DFT results

crystal, symmetry, case, theory, remark, result
orthorhombic In2B2P3As, Pmm2, -, GGA-PBEsol, -, ρ_calc 4.803 g/cm3; mean NN distance 2.171 Å; lattice parameter a 3.562 Å; lattice constant b 7.262 Å; lattice parameter c 5.601 Å; mean B-site bond distance (CN = 4) 2.086 Å
SnPtS2Se2, -, sheet, GLLB-SC, -, calculated E_g^dir 1.994 eV
monoclinic W2Mo3, C2/m, -1.5% uniaxial strain along [100], r²SCAN, -, density of states N(E) averaged over approximately E_F ± 0.2 eV 0.498 states/eV per atom; strain energy E_s 4.396 meV/atom; uniaxial normal stress (compression negative) -5.996 GPa
WMoB4, R-3m, -0.75% biaxial strain in the (10-10) plane, GGA-PBEsol, -, lattice parameter a 3.002 Å; lattice parameter c 41.40 Å; ρ_calc 10.02 g/cm3; mean NN distance 1.922 Å; minimum first-shell coordination distance d_min of W 2.197 Å; maximum first-shell bond length around tungsten 2.367 Å
hexagonal TaMn2, P63/mmc, -3% biaxial strain in the (10-10) plane, revTPSS, doubtful, magnetic moment 0.2 μB/atom
monoclinic Sr2HfZrN4, C2/m, +3% uniaxial strain along [100], HSE06@PBE, -, calculated E_g^dir 1.580 eV
triclinic MgZnO2, P-1, -, MACE-MPA-0 (machine-learned potential), -, energy relative to the ordered C2/m structure 0.599 meV/atom
B4P2AsSb, Pmm2, +2% uniaxial strain along [001], r²SCAN, -, wavenumber of the lowest-lying optical phonon at the Brillouin zone centre (negative if imaginary) 139.8 cm⁻¹
rhombohedral SrAl2TiO6, R32, -, MACE-MPA-0 (machine-learned potential), without LO-TO splitting, highest phonon wavenumber at q = 0 (without LO–TO splitting) 797 cm⁻¹
hexagonal TaNbCN, P-6m2, -2% biaxial strain in the (0001) plane, GGA-PBE, -, density of states N(E) averaged over approximately E_F ± 0.2 eV 0.461 states/eV per atom
monoclinic AlB2N3, Cm, -, GGA-PBE, -, atomic volume 10 A^3/atom
CuPt-ordered InAlP2, R3m, -1.5% biaxial strain in the (0001) plane, PET-OMAD-S (machine-learned potential), -, strain energy E_s 4.805 meV/atom; mean in-plane normal stress in the tension-positive convention -2.304 GPa
trigonal Ti3Ta3Al2C4, P-3m1, -1.6% biaxial strain in the (11-20) plane, GGA-PBEsol, -, density of states N(E) averaged over approximately E_F ± 0.4 eV 0.289 states/eV per atom
Ga2SeS, -, ultrathin sheet, GGA-PBE, -, average two-dimensional elastic modulus E_2D 71.67 N/m
trigonal ZrMoN2, P-3m1, -, GGA-PBEsol, -, ρ_calc 8.232 g/cm3; mean NN distance 2.207 Å; lattice parameter a 2.937 Å; lattice parameter c 5.811 Å; mean Zr-site bond distance (CN = 6) 2.288 Å
L12 Ni3Pd, Pm-3m, -, r2SCAN+rVV10, -, density of states N(E) averaged over approximately E_F ± 0.2 eV 1.230 states/eV per atom; degree of spin polarisation around E_F -80.71 %; largest atomic spin magnetic moment 0.792 Bohr magnetons